| Formula | Symmetry | Case | Functional | Result |
|---|---|---|---|---|
| BiO2 (bismuth tetroxide) | C2/c, No. 15 | (100) face, terminated by half a layer of Bi, with O beneath | DFT-r2SCAN | vertical relaxation of surface bismuth (negative towards the centre of the slab) -0.65 Å |
| LaRh2ZnSi | P4/nmm | (101) surface, ending in half a plane of La over RhZn | DFT-r2SCAN | vertical relaxation of surface lanthanum (negative towards the centre of the slab) -0.28 Å |
| Pt2CuIn | P4/mmm, No. 123 | (111) face, Pt2CuIn-terminated, with Pt2CuIn beneath | DFT-r2SCAN | vertical relaxation of surface platinum (negative towards the centre of the slab) -0.11 Å; vertical relaxation of surface copper (negative towards the centre of the slab) -0.08 Å; vertical relaxation of surface indium (negative towards the centre of the slab) 0.23 Å |
| cubic Heusler Ni2MnGa | - | (111) face, terminated by half a layer of Mn, with Ni beneath | DFT-r2SCAN | vertical relaxation of surface manganese (negative towards the centre of the slab) -0.08 Å |
| Sc4BBi2 | I4/mmm, No. 139 | (103) face, terminated by half a layer of Sc, with Sc and Bi beneath | DFT-r2SCAN | vertical relaxation of surface scandium (negative towards the centre of the slab) -0.20 Å |
| La6P2Te3S | C2/m, No. 12 | (100) face, La-terminated, with PTe, La, La and TeS beneath | r2SCAN+rVV10 | vertical relaxation of surface lanthanum (negative towards the centre of the slab) -0.19 Å |
| LiGaO2 (lithium gallium oxide) | Pna2_1, No. 33 | (100) face, LiGaO2-terminated, with LiGaO2 beneath | DFT-r2SCAN | vertical relaxation of surface oxygen (negative towards the centre of the slab) -0.05 Å; vertical relaxation of surface gallium (negative towards the centre of the slab) -0.38 Å; vertical relaxation of surface lithium (negative towards the centre of the slab) -0.07 Å |
| Cr3Si-type trimolybdenum silicide | - | (100) face, terminated by half a layer of Mo, with Mo2Si beneath | DFT-r2SCAN | vertical relaxation of surface molybdenum (negative towards the centre of the slab) -0.21 Å |
| MgZrNi2Bi2 | I-42d, No. 122 | (001) face, terminated by half a layer of Ni, with MgZrBi2 beneath | DFT-r2SCAN | vertical relaxation of surface nickel (negative towards the centre of the slab) -0.40 Å |
| C10H10Cl4MnN2 | C2/c, No. 15 | (110) face, HCl-terminated, with Mn beneath | r2SCAN+rVV10 | vertical relaxation of surface hydrogen (negative towards the centre of the slab) 0.09 Å; vertical relaxation of surface chlorine (negative towards the centre of the slab) -0.03 Å |
| scheelite lutetium orthovanadate | - | (001) face, terminated by 2 O, with LuV beneath | DFT-r2SCAN | vertical relaxation of surface oxygen (negative towards the centre of the slab) -0.01 Å |
| columbite-type MgV2O6 | Pbcn | (110) surface, ending in O over O and V | DFT-r2SCAN | vertical relaxation of surface oxygen (negative towards the centre of the slab) 0.04 Å |
| MnTe2 (manganese ditelluride) | Pnnm, No. 58 | (100) face, Te-terminated, with Mn beneath | DFT-r2SCAN | vertical relaxation of surface tellurium (negative towards the centre of the slab) -0.50 Å |
| LaSb2 | Cmce | (101) surface, ending in La over Sb | r2SCAN+rVV10 | vertical relaxation of surface lanthanum (negative towards the centre of the slab) -0.17 Å |
| BaZn(CO3)2 | R-3, No. 148 | (0001) face, terminated by half a layer of Zn, with CO3 beneath | DFT-r2SCAN | vertical relaxation of surface zinc (negative towards the centre of the slab) -0.37 Å |
| M-type gadolinium tantalate | C2/c, No. 15 | (110) face, GdO-terminated, with O beneath | DFT-r2SCAN | vertical relaxation of surface oxygen (negative towards the centre of the slab) 0.15 Å; vertical relaxation of surface gadolinium (negative towards the centre of the slab) -0.29 Å |
| Sr4Ti5Si4O22 | C2/m, No. 12 | (20-1) face, terminated by half a layer of Ti, with 2 O beneath | DFT-r2SCAN | vertical relaxation of surface titanium (negative towards the centre of the slab) -0.33 Å |
| Mg3N2 (magnesium nitride) | R-3c, No. 167 | (01-12) face, Mg-terminated, with N beneath | DFT-r2SCAN | vertical relaxation of surface magnesium (negative towards the centre of the slab) -0.13 Å |
| NbV2S | Cmcm | (010) surface, ending in S over 2 V | DFT-r2SCAN | vertical relaxation of surface sulfur (negative towards the centre of the slab) 0.02 Å |
| LaErS3 | P21/m | (100) surface, ending in S over Er (out of ErS), S (out of ErS) and LaS | DFT-r2SCAN | vertical relaxation of surface sulfur (negative towards the centre of the slab) -0.26 Å |
| CsNiF3 | R-3m | (01-12) surface, ending in half a plane of F over Cs | r2SCAN+U | vertical relaxation of surface fluorine (negative towards the centre of the slab) -0.25 Å |
| Zn4P6N12S | I-43m, No. 217 | (110) face, terminated by half a layer of P, with 2 N beneath | DFT-r2SCAN | vertical relaxation of surface phosphorus (negative towards the centre of the slab) 0.09 Å |
| Heusler MgNi2Sn | - | (111) face, terminated by half a layer of Mg, with Ni beneath | DFT-r2SCAN | vertical relaxation of surface magnesium (negative towards the centre of the slab) -0.07 Å |
| BaZnP2O7 (barium zinc pyrophosphate) | P-1, No. 2 | (010) face, O-terminated, with O and O beneath | DFT-r2SCAN | vertical relaxation of surface oxygen (negative towards the centre of the slab) -0.06 Å |
| Sc5HfN4 | C2/m, No. 12 | (001) face, terminated by half a layer of Sc, with Sc and N beneath | DFT-r2SCAN | vertical relaxation of surface scandium (negative towards the centre of the slab) -0.17 Å |
| LaCo5 | Imma, No. 74 | (011) face, terminated by half a layer of Co, with La beneath | DFT-r2SCAN | vertical relaxation of surface cobalt (negative towards the centre of the slab) -0.32 Å |
| Mn3Si (trimanganese silicide) | Pmmn, No. 59 | (001) face, terminated by 2 Mn, with Si beneath | DFT-r2SCAN | vertical relaxation of surface manganese (negative towards the centre of the slab) 0.12 Å |
| NiAsSe | P213 | (100) surface, ending in AsSe over 2 Ni | DFT-r2SCAN | vertical relaxation of surface selenium (negative towards the centre of the slab) 0.03 Å; vertical relaxation of surface arsenic (negative towards the centre of the slab) -0.01 Å |
| Sr3GaP3 | Cmce, No. 64 | (201) face, Sr-terminated, with P, Sr, P, Ga, Sr, P and Sr beneath | r2SCAN+rVV10 | vertical relaxation of surface strontium (negative towards the centre of the slab) -0.24 Å |
| InTiVF6 | C2/c | (001) surface, ending in half a plane of In over 3 F | r2SCAN+U | vertical relaxation of surface indium (negative towards the centre of the slab) -0.40 Å |
| BiAlF6 | R-3, No. 148 | (11-20) face, F-terminated, with 2 F beneath | DFT-r2SCAN | vertical relaxation of surface fluorine (negative towards the centre of the slab) -0.73 Å |
| Cu3Au-type TiZn3 | - | (111) face, TiZn3-terminated, with TiZn3 beneath | DFT-r2SCAN | vertical relaxation of surface titanium (negative towards the centre of the slab) -0.19 Å; vertical relaxation of surface zinc (negative towards the centre of the slab) 0.10 Å |